Simulation summary

Within r²SCAN-D4/SMD//B3LYP-D4, the aqueous cleavage of the Si-Si bond of SiH2-Si on an edge of a ten-atom cage cut from silicon and capped with H, as on a (100) face (a cluster model of silicon) by acid hydrolysis with H3O⁺ (1 M etchant, +3 explicit H2O, direct reaction, no adduct formed) (remark: this method missed its lab check; probably too high, as the hydronium must stay beside the bond) is found to have a ΔG‡ at 25 °C (maximum rise in G from the reactants or any prior minimum) of 166.2 kJ mol⁻¹ and a log10(k_Eyring/s⁻¹) per bond at 25 °C with 1 mol/L etchant of -16.3. Within PBE0-D3(BJ)/SMD//B3LYP-D4, Si–O bond cleavage in Si(OH)₂F-OSiH₃ (a cluster model of SiO₂) by HF₂⁻ in aqueous solution (1 M etchant, 6 more waters treated explicitly, associative channel, distinct from the lowest-lying path found) (remark: this method missed its lab check) is found to have a ΔG‡ at 25 °C (maximum rise in G from the reactants or any prior minimum) of 43.4 kJ mol⁻¹.